First-principles data

crystal; symmetry; theory; result
orthorhombic Yb5Si4; Pnma; r2SCAN; DOS at EF with SOC 3.74 per eV per atom
rhombohedral Ca4TiTa3N8; R-3m; r2SCAN; "ε″ (interband, 3 eV) 6.9; ε″ (interband, 5 eV) 3.7"
cubic HfTiCuZn; F-43m; r2SCAN; "average Bader volume of Hf 15.6 Å3; average Bader volume of Ti 12.2 Å3; average Bader volume of Cu 18.3 Å3; average Bader volume of Zn 18.7 Å3"
CaY2Mg; P4mm; r2SCAN; "ε″ (interband, 3 eV) 6.5; ε″ (interband, 5 eV) 3.1"